DFT results

We ran scalar-relativistic r2SCAN on the isolated neutral Cu–Ta diatomic system (lowest state found, a positive value means Ta is the positive end of the dipole) and found that its dipole at 1.4 Å internuclear separation is 3.15 D, its dipole at 1.5 Å internuclear separation is 2.21 D, its dipole at 1.6 Å internuclear separation is 2.08 D, its dipole at 1.8 Å internuclear separation is 1.70 D, its dipole at 2 Å internuclear separation is 1.32 D and its dipole at 2.2 Å internuclear separation is 1.11 D.